When Sn on Zr's site in Zr in P63/mmc is calculated with RPBE on r2SCAN geometries (remark: not checked against measurements), the solution energy (against bulk Sn) is -1.17 eV.
When Sr on Hf's site next to W on Hf's site in HfZrO4 in Pc (polar orthorhombic phase, Hf and Zr in alternate (001) planes, charge +1, spin 1/2, about C1 symmetry, nucleus: Hf with 7 O at 2.03 to 2.27 Å, 2.08 Å from the atom with the most spin) is calculated with hybrid DFT (HSE06) (remark: this charge is never the stable one; the isotropic part lacks core polarization), the principal ¹⁷⁷Hf hyperfine value (smallest in size) is -24.2 MHz, the principal ¹⁷⁷Hf hyperfine value (middle in size) is -25.7 MHz and the principal ¹⁷⁷Hf hyperfine value (largest in size) is -27.4 MHz.
We ran DFT (r2SCAN) on Ga at the Ru position in cubic RuTi intermetallic in #221 and found that its Bader charge of Ga is -0.72 e, its magnetic moment of Ga is 0 μB, its relaxation volume is 1.9 Å³, its shortest Ga-Ti distance is 2.69 Å and its shortest Ga-Ru distance is 3.04 Å.
When an O atom (bonded to 4 In; 3.11 Å from the defect) at an O vacancy (charge 0; the missing O was bonded to 3 In and 1 Zn; nearest metals Zn at 1.5 Å, In at 2.1 Å, In at 2.1 Å, In at 2.6 Å and In at 3.5 Å) in a-InGaZnO (In:Ga:Zn = 2:1:1) is calculated with LAK on r2SCAN geometries (remark: such values missed their lab check; a learned potential made the glass; it may ionize in a larger cell; the sign means little, as η is near 1), the quadrupole coupling C_Q of ¹⁷O is -2.23 MHz.
When Hf on Ti's site in Ti2AlN in P63/mmc is calculated with optB86b-vdW on r2SCAN geometries (remark: not checked against measurements), the solution energy (against bulk Hf and bulk Ti) is 0.47 eV.
We ran RPBE on a single In adatom on the Pd(100) surface (remark: the same calculation in r2SCAN+rVV10 missed its lab check on barriers; the slab's magnetism may be an artefact) and found that its hopping diffusion barrier in the easiest direction is 0.490 eV and its barrier for exchange with a surface atom is 0.758 eV.
We ran rev-vdW-DF2 on r2SCAN+rVV10 geometries on one N atom on free-standing graphene with a 21.8° tilt boundary of pentagons and heptagons (remark: barely checked against measurements) and found that its binding energy (at its deepest site, against the free atom, positive if bound) is 2.60 eV, its energy relative to ½ N2 (at its deepest site) is 2.51 eV and its energy relative to an adatom on the pristine sheet (at its deepest site) is -1.82 eV.
When a gain peak (mostly the antisymmetric C-H stretch of CH3 bonded to N) in the infrared difference spectrum (after less before, reacting groups only, field normal to the surface, 20 cm-1 line width) of the step N-H* + Mo(NtBu)2(NMe2)2 → N-Mo(NtBu)2(NMe2)* + HNMe2 on β-Si3N4(0001) with 6.0 NH2 and 6.0 NH per nm² (1.5 nm² cell) is calculated with r2SCAN+rVV10 (remark: such values missed their lab check in r2SCAN+rVV10; the product may have lower forms), the harmonic wavenumber is 2982 cm-1.
When an extra Sn atom in phosphosilicate glass with one P to eight Si (Fermi level at mid-gap) is calculated with DFT (r2SCAN) (remark: not checked against measurements; the glass is a bond-switching model; no lower charge was tried), the most stable charge state is 0.00 e.
When an O vacancy (charge +2; 5.2 Å into the amorphous SiO2 from the interface; nearest its centre are Si at 2.2 Å, O at 2.2 Å and O at 2.3 Å) in a stack of SiO2 on the Si3N4 substrate is calculated with PBEsol on HSE06 geometries (remark: atoms' shifts narrowly missed their lab check; one small model of the interface), the initial-state Si 2p binding-energy shift caused by the defect (one atom 3.8 Å from the defect's centre) is 1.56 eV, the initial-state O 1s binding-energy shift caused by the defect (one atom 3.9 Å from the defect's centre) is 0.98 eV, the initial-state Si 2p binding-energy shift caused by the defect (one atom 4.0 Å from the defect's centre) is 1.36 eV, the initial-state Si 2p binding-energy shift caused by the defect (one atom 4.1 Å from the defect's centre) is 0.90 eV and the initial-state O 1s binding-energy shift caused by the defect (one atom 4.2 Å from the defect's centre) is 0.81 eV.
We ran rev-vdW-DF2 on the band of the bend of OH bonded to Si (the higher in wavenumber of 2 such; one mode per cell) at the reacting site before the step Zn-O-H* + HfCl4 → Zn-O-HfCl3* + HCl (earlier: ZnMe2 binds at O-H and loses Me as CH4, then H2O replaces the grafted group's Me with OH, releasing CH4) on hydroxylated (101) face of α-cristobalite SiO2 with 4.9 OH nm⁻² present as single silanols (1.6 nm² cell) (remark: not checked against measurements) and found that its infrared intensity (per cell, field normal to the surface) is 15 km/mol.
When an O atom (bonded to 3 Ga; 2.59 Å from the defect) at interstitial H (charge -1; as H on metal; nearest metals Ga at 1.7 Å, Zn at 1.7 Å, Ga at 3.0 Å, Ga at 3.1 Å and Ga at 3.2 Å) in non-crystalline Ga-Zn oxide of metal composition Ga:Zn = 5:1 is calculated with DFT (r2SCAN) (remark: such values missed their lab check; a learned potential made the glass; usually not the lowest form at this charge; includes a lasting rearrangement of the glass), the quadrupole coupling C_Q of ¹⁷O is -2.95 MHz and the field-gradient asymmetry η is 0.58.
When the gas-phase dissociative ionization e⁻ + MnCp(CO)2(NH3) → Mn(CO)2(NH3) + Cp⁺ + 2 e⁻ is calculated with PBE0-D3(BJ)//ωB97X-D3(BJ) (remark: not checked against measurements; the double hybrid and the other functionals disagree), the thermochemical threshold energy at 0 K is 11.87 eV.
We ran DFT (r2SCAN) on tetragonal W5Si3 (tungsten silicide) in #140 (W5Si3-type structure, in tension along [001], other stresses relaxed) and found that its volume change (at 1% tensile strain) is 0.5 %, its volume change (at 2.5% tensile strain) is 1.3 % and its volume change (at 5% tensile strain) is 2.5 %.
When the aqueous cleavage of the Si-Si bond of SiH(OH)-Si on an edge of a ten-atom cage cut from silicon and capped with H, as on a (100) face (a cluster model of silicon) by water (helped by NH3) (3 further explicit waters, etchant at 1 mol/L, direct path with no adduct) is calculated with B3LYP-D4/C-PCM (remark: this method missed its lab check), the Gibbs energy rise at 25 °C (between the two points that set ωB97M-V's barrier) is 67.3 kJ/mol.
When the aqueous Ti(OH)F2-OTi(OH)3 + HF2⁻ reaction (Ti–O cleavage, TiO2 cluster model) (3 further explicit waters, etchant at 1 mol/L, a path on which the metal first binds the new group) is calculated with r2SCAN-D4/SMD//B3LYP-D4 (remark: this method missed its lab check; includes the metal's uptake of water; the metal may hold too few waters; forms with a further bridge, which can be much lower, were left out), the Gibbs energy of the reactant complex relative to the separated reactants (25 °C) is -42.9 kJ/mol, the Gibbs energy of the first transition state relative to the separated reactants (Ti-F forms and H transfer, 25 °C) is -17.3 kJ/mol, the Gibbs energy of the first intermediate relative to the separated reactants (with the bond whole and a new group other than water on the metal, 25 °C) is -66.7 kJ/mol, the Gibbs energy of the second transition state relative to the separated reactants (Ti-F forms, 25 °C) is -38.7 kJ/mol, the Gibbs energy of the second intermediate relative to the separated reactants (with the bond whole and a new group other than water on the metal, 25 °C) is -92.6 kJ/mol and the Gibbs energy of the third transition state relative to the separated reactants (2 H transfers, 25 °C) is -35.1 kJ/mol.
When one O2 molecule on free-standing monolayer h-BN with a triangular nine-atom pore (six B and three N missing) whose 9 edge atoms each carry one H (in its physisorption well) is calculated with HSE06-D3(BJ) on r2SCAN+rVV10 geometries, the net spin moment is 2 μB and the calculated gap between the filled and empty levels at Γ (in a periodic sheet of 96 atoms) is 2.18 eV.
We ran PBEsol on r2SCAN geometries on Rh_i in amorphous Y2Si2O7 (charge 0, mean over cells) (remark: not checked against measurements; a learned potential made the glass; a lower path may be missing) and found that its barrier to migrate 10 Å from its lowest site is 1.41 eV.
When gaseous W(OH)3 (name: trihydroxotungsten) is calculated with binary-encounter-Bethe (BEB) theory on G0W0 levels//ωB97X-D3(BJ) (remark: not checked against measurements; a ground state's spin is unsure), the total electron-impact ionization cross section at 50 eV is 11.3 Å², the total electron-impact ionization cross section at 70 eV is 12.1 Å², the total electron-impact ionization cross section at 100 eV is 12.1 Å², the total electron-impact ionization cross section at 200 eV is 10.0 Å², the total electron-impact ionization cross section at 500 eV is 6.10 Å² and the total electron-impact ionization cross section at 1000 eV is 3.76 Å².
We ran r2SCAN+rVV10 on SF6 on GaN(0001) where each top Ga atom carries either NH2 (three in four) or NH3 (one in four) (coverage 0.95 per nm², intact) (remark: the slab has an unscreened polarization field) and found that its deformation energy of the surface is 0.00 eV, its deformation energy of the adsorbate is 0.00 eV, its interaction energy of the deformed adsorbate and surface is -0.25 eV and its nonlocal dispersion term of the adsorption energy is -0.19 eV.
We ran rev-vdW-DF2 on the TiSi2(131) surface step Ti(CH3)Cl(ad) → Ti(CH3)(ad) + Cl(ad) (Strukturbericht C54, Si/Ti-terminated, cell edges a < b < c) (remark: this method missed its lab check) and found that its activation barrier from the adsorbed reactant is 1.32 eV.
We ran r2SCAN ΔSCF on r2SCAN+rVV10 geometries on an S atom (in C2H5S; bonded to C, and to 3 Y of the surface) of reacted EtSH (split into C2H5S (on Y) and H (on O)) on fluorinated bixbyite Y2O3(111) with a bridging fluorine density of 3.1 × 10¹⁴ cm⁻² (coverage 0.52 per nm²) (remark: not checked against measurements; other products may be lower) and found that its core-level S 2p3/2 binding-energy shift (relative to S bonded to H and C in gaseous EtSH) is -3.06 eV, its initial-state part of the S 2p3/2 shift (relative to S bonded to H and C in gaseous EtSH) is -1.08 eV and its final-state (screening) part of the S 2p3/2 shift (relative to S bonded to H and C in gaseous EtSH) is -1.98 eV.
When an O atom (bonded to 1 In and 2 Ga; 2.70 Å from the defect) at an O vacancy holding one H (charge +1; as H on metal; the missing O was bonded to 4 In; nearest metals In at 2.2 Å, In at 2.2 Å, In at 2.4 Å, In at 2.6 Å and In at 3.6 Å) in amorphous In-Ga oxide (In:Ga = 2:1) is calculated with HSE06 on r2SCAN geometries (remark: such values missed their lab check; a learned potential made the glass), the quadrupole coupling C_Q of ¹⁷O is 5.69 MHz.
We ran r2SCAN+rVV10 on rescaled r2SCAN geometries on P trapped at a vacancy of Ni in NiSi in Pnma (remark: not checked against measurements; the lowest interstitial has a host atom off its site, which may take a high barrier to reach; in the undisturbed crystal it would dissolve less, bind to vacancies much more strongly and perhaps move faster) and found that its log10 of the vacancies per host atom needed to trap half of the P (100 °C) is -27.4, its log10 of the vacancies per host atom needed to trap half of the P (400 °C) is -15.3 and its log10 of the vacancies per host atom needed to trap half of the P (800 °C) is -9.6.
When an O vacancy (charge 0; 2.8 Å into the amorphous ZrO2 from the interface; nearest its centre are O at 1.5 Å, O at 1.6 Å and Zr at 1.6 Å) in a stack of amorphous ZrO2 on amorphous SiO2 is calculated with PBEsol on HSE06 geometries (remark: atoms' shifts narrowly missed their lab check; one small model of the interface; includes a wider rearrangement of the stack; atoms move off their sites), the initial-state O 1s binding-energy shift caused by the defect (one atom 3.2 Å from the defect's centre) is 0.41 eV, the initial-state O 1s binding-energy shift caused by the defect (one atom 3.3 Å from the defect's centre) is 0.45 eV, the initial-state O 1s binding-energy shift caused by the defect (one atom 3.4 Å from the defect's centre) is -0.11 eV, the initial-state Zr 3d binding-energy shift caused by the defect (one atom 3.5 Å from the defect's centre, the lower in value of 2 sorts there) is -0.08 eV and the initial-state Zr 3d binding-energy shift caused by the defect (one atom 3.5 Å from the defect's centre, the higher in value of 2 sorts there) is 0.20 eV.
When the reaction Co(tmeda)Cl2* → CoCl2* + tmeda* on Si-terminated CoSi2(111) precovered with 2.7 N(CH3)2 per nm² (1.49 nm² cell, tmeda: tetramethylethylenediamine) is calculated with RPBE//rev-vdW-DF2 (remark: a bond is so stretched that an adsorbate may be little more than its pieces; includes a transfer of charge that depends on the cell, and is probably overstated; DFT didn't follow the whole path; further bonds break past the saddle; the reactant is unbound in this method, so this means little; the top lies below the separated reactants or products), the activation barrier from the adsorbed reactant is -0.16 eV.
When P-doped CdTe (F-43m, 4.5×10²⁰ cm⁻³, 3.12% of Te sites substituted) (periodic array of neutral dopants, at the undoped r2SCAN+rVV10 lattice, no spin-orbit coupling) is calculated with TASK on r2SCAN geometries (remark: not checked against measurements), the Fermi level below the valence band edge (undoped host with as many holes in rigid bands) is 0.127 eV and the density of states at the Fermi level (undoped host with as many holes in rigid bands) is 5.4e+21 per eV per cm³.
We ran HSE06 on r2SCAN geometries on an O atom (bonded to 4 Zn; 3.19 Å from the defect) at an O vacancy with one H 3.5 Å away (charge -1; as H on metal; the missing O was bonded to 3 In and 1 Zn; the metals nearest to the vacant site are Zn at 1.5 Å, Zn at 1.7 Å, Zn at 1.8 Å, Zn at 2.4 Å and Zn at 3.2 Å) in amorphous InGaZnO4 (remark: such values missed their lab check; a learned potential made the glass; metals trap two of the electrons, and in HSE06 such forms are almost never as stable as charge +1; includes a lasting rearrangement of the glass) and found that its quadrupole coupling C_Q of ¹⁷O is 0.95 MHz.
When the decomposition of adsorbed CH2N to adsorbed HCN and adsorbed H on aluminum-terminated θ-CuAl2(001) with 8.2 preadsorbed nitrogen atoms per square nanometer (1.46 nm² cell) is calculated with optB88-vdW//rev-vdW-DF2 (remark: not checked against measurements; the surface itself rearranges; the layer rearranges into a higher form than its reference, and a lower one may exist; the layer rearranges into a lower form than its reference; the layer has a lower arrangement that the search missed; the search may have missed a lower arrangement of the layer; may include a further rebuilding of the surface), the reaction energy (each species adsorbed separately) is 0.60 eV.
We ran rev-vdW-DF2 on CH4/Rh(100) (remark: this method missed its lab check) and found that its adsorption energy (negative if bound) is -0.15 eV.
We ran LAK on r2SCAN geometries on a Zn atom (bonded to 4 O; 2.75 Å from the defect) at an O vacancy (charge +2; the missing O was bonded to 3 In and 1 Zn; nearest metals Zn at 2.0 Å, In at 2.2 Å, In at 2.6 Å, Zn at 2.8 Å and In at 3.2 Å) in a-InGaZnO (In:Ga:Zn = 2:1:2) (remark: such values missed their lab check; a learned potential made the glass) and found that its quadrupole coupling C_Q of ⁶⁷Zn is -26.8 MHz.
We ran hybrid DFT (HSE06) on F at the O position adjacent to B at the Si position in zircon-type HfSiO4 (charge +1, spin 1/2, about Cs symmetry, nucleus: O with 1 B at 1.43 Å and 2 Hf at 2.38 to 2.50 Å, with the most spin) and found that its principal ¹⁷O hyperfine value (smallest in size) is 67.2 MHz, its principal ¹⁷O hyperfine value (middle in size) is 69.2 MHz, its principal ¹⁷O hyperfine value (largest in size) is -301 MHz and its core-polarization part of the isotropic ¹⁷O hyperfine coupling is 104 MHz.